Simulation summary

LDA run on Ag₄AlGa₃Se₈ [P1] (remark: doubtful: it includes the strain energy of another functional's geometry) finished: energy relative to the composition-weighted average of AgAlSe₂ and AgGaSe₂ in their Pna21 forms = 0.693 meV per atom